monoclinic HgBeS2 (space group Cm) by r2SCAN => occupation n_5d per Hg atom 9.9, band center ε_5d − E_VBM of occupied Hg states -6.63 eV, occupation n_3p per S atom 4.8, band center ε_3p − E_VBM of occupied S states -2.99 eV